* Bi4V2O11 in P1: r2SCAN meta-GGA average Bader volume per Bi atom 18.1 Å³, average Bader volume per V atom 7.1 Å³, average Bader volume per O atom 13.8 Å³
* RaTaF7 in P21/m: r2SCAN meta-GGA average Bader volume per Ra atom 27.3 Å³, average Bader volume per Ta atom 8.6 Å³, average Bader volume per F atom 14.5 Å³
* SrMnO3 in C2/c: r²SCAN+U average Bader volume per Sr atom 16.6 Å³, average Bader volume per Mn atom 6.5 Å³, average Bader volume per O atom 13.1 Å³
* Pt3O4 in Pm-3n: r2SCAN meta-GGA average Bader volume per Pt atom 14.8 Å³, average Bader volume per O atom 10.8 Å³
* C14H26Cl4Hg2N2O4P2S2 in P-1: r²SCAN+rVV10 average Bader volume per N atom 14.1 Å³, average Bader volume per H atom 6.2 Å³, average Bader volume per Hg atom 22.7 Å³, average Bader volume per C atom 9.8 Å³, average Bader volume per P atom 4.4 Å³, average Bader volume per O atom 14.5 Å³
* Sc4Pd2AuGa in R-3m: r2SCAN meta-GGA average Bader volume per Sc atom 11.2 Å³, average Bader volume per Pd atom 25.8 Å³, average Bader volume per Au atom 28.5 Å³, average Bader volume per Ga atom 23.4 Å³
* FeNiGaAl in F-43m: r2SCAN meta-GGA average Bader volume per Fe atom 14.5 Å³, average Bader volume per Ni atom 14.7 Å³, average Bader volume per Ga atom 12.6 Å³, average Bader volume per Al atom 6.2 Å³
* LaPt3Ge in P4mm: r2SCAN meta-GGA average Bader volume per La atom 20.0 Å³, average Bader volume per Pt atom 21.0 Å³, average Bader volume per Ge atom 13.9 Å³